{"formula": "tetragonal ZrTiZnGa", "sg": "I4̄m2, no. 119", "case": "(100) face, slab thickness = 8.3 Å", "xc": "r²SCAN", "specific surface energy [J/m²]": 1.70}
{"formula": "trigonal SrSnTeO₆", "sg": "P312, no. 149", "case": "(112̄0) face, slab thickness = 8.0 Å", "xc": "rVV10", "remark": "doubtful: it includes the strain energy of another functional's geometry", "specific surface energy [J/m²]": 1.37}
{"formula": "In3SbTe2", "sg": "Immm", "case": "(100) surface, 6.5 Å film", "xc": "r2SCAN+SOC", "remark": "doubtful: it includes the strain energy of another functional's geometry", "specific surface energy [J/m²]": 0.46}
{"formula": "rhombohedral Ca₂NiCu", "sg": "R3m, no. 160", "case": "(112̄0) face, slab thickness = 4.0 Å", "xc": "MACE-MPA-0 (machine-learned potential)", "specific surface energy [J/m²]": 0.68}